At the DFT-HSE06 level, Bi₃OSe₃ in P6₃/m shows a computed band gap of 0.00 eV.

According to DFT-HSE06, IrLi₂K₂O₄ in C2/m has a computed band gap of 1.53 eV.